compound	symmetry	method	surface energy [J/m^2]
Ca2PdWO6(100) surface	P21/c	DFT (r2SCAN)	1.04